Simulation summary

Task: estimate the HSEsol result for a two-dimensional (2D) nanosheet of ordered Hf0.75Ti0.25Se2 [#166] (2 layers thick).
Answer: electron affinity 5.20 eV

Task: estimate the DFT (PBEsol) result for a (0001) slab of Nb4W3 (approximately 13 Å thick, {111} in cubic notation, with chromium replacing the outermost tungsten).
Answer: work function 4.28 eV

Q: What does DFT (PBEsol) give for a neutral vanadium vacancy (Vac_V) in C4HfTa4V [#166] (relative to the pure elements, supercell of 40 atoms)?
A: The formation energy is 5.12 eV.

Q: What does HSE06 hybrid DFT give for the CaZn (110) surface [#221] (thickness t = 10.2 Å) (remark: doubtful: it includes the strain energy of another functional's geometry)?
A: The surface energy is 0.68 J/m².

Task: estimate the r2SCAN meta-GGA result for the Ca2Ni3O8 (110) surface [#12] (thickness t = 10.0 Å).
Answer: surface energy 1.24 J/m²

Task: estimate the r2SCAN meta-GGA result for S-site Br (Br_S) (next to 3 Nb) in NbPtS4 [#164] (1 of 16 replaced).
Answer: density of states within about 0.4 eV of the Fermi level 0.304 states/eV per atom

Task: estimate the HSE06 hybrid DFT result for Pb substituting for Nb in HfNb2Mo8 [C2/m] (25% Pb).
Answer: density of states within about 0.4 eV of the Fermi level 0.500 states/eV per atom

Q: What does HSE06 hybrid DFT give for AuCuI6Rb2 [#139]?
A: The volume is 41.8 Å³ per atom.

Q: What does DFT (PBEsol) give for the (10-10) surface of KCrS2 [P-3m1] (12.4 Å film)?
A: The ionization energy is 3.48 eV.

Q: What does DFT-LDA give for a neutral Al vacancy (site 3 of 3) in GaAl5PAs5 [R3] (24-atom cell, from the pure elements)?
A: The formation energy is 4.15 eV.

Task: estimate the r2SCAN meta-GGA result for In-site Rh (Rh_In) in Cu3Au-type InPt3 (1 of 8 replaced).
Answer: lattice constant a 4.007 Å, mean distance from the doped site to its 12 nearest neighbours 2.789 Å and change in volume per atom -0.908 %

Q: What does rMS-RPBEl give for a (001) slab of AlGe2La (≈7-Å-thick layer, indices in the ordered crystal's lattice basis)?
A: The density of states within about 0.2 eV of the Fermi level is 0.337 states/eV per atom.